Calculations on Sr2PdPt3Ga4 in P-4m2 with r²SCAN yield a shear modulus of 19.4 GPa, a Young's modulus of 54.8 GPa, a Poisson ratio of 0.41, a density of 9.61 g/cm³, a hydrostatic bulk modulus of 102 GPa and a universal anisotropy index of 4.4.
With r²SCAN, we obtain for Rh3SnB in I4/mcm a shear modulus of 65.2 GPa, a Young's modulus of 178 GPa, a Poisson ratio of 0.36, a density of 10.5 g/cm³, a hydrostatic bulk modulus of 216 GPa and a universal anisotropy index of 0.29.